Simulation summary

V3NbO10 [P-4m2], (102) facet, 2 O (out of VO3) termination above V, O (out of VO), NbO (out of NbO3) and 2 O, from the bulk band edges
functional: r²SCAN+rVV10
EA: 5.79 eV

NbTlOBr4 [C2], point defect V_O^{0}, in the oxygen-rich limit
functional: r²SCAN+rVV10
defect formation enthalpy ΔHf: 4.75 eV

GaZn2PN4 [I-4], point defect V_N
functional: r²SCAN with HSE06 band edges
remark: further charges may be stable
ZPL for capture of a valence-band hole (initial charge state 0): 2.46 eV
relaxation energy for hole capture in charge state 0: 0.59 eV
mean energy of the phonons coupled to hole capture by a centre of charge 0: 62 meV
ΔEb (classical, nonradiative hole capture, q = 0): 1.50 eV
free-to-bound emission peak (radiative hole capture, initial q = 0): 1.88 eV
PL band width W(300 K) for hole capture by the 0 state: 0.49 eV

trirutile lithium hexafluorotitanate, (110) facet, F termination above 2 F, from the bulk band edges
functional: r²SCAN
EA: 5.15 eV